MnTe2 (Pnnm): theory against experiment

### Bulk modulus
| source | value | notes |
|---|---|---|
| DFT-r2SCAN | 39 GPa | calculated |
| r2SCAN+rVV10 | 40.5 GPa | calculated |
| expt. | 36 GPa | marcasite |